We ran PET-OMAD-S (machine-learned potential) on a WMo₃C₄(100) slab in No. 31 (7.2 Å film) and found that its surface formation energy is 3.71 J/m2.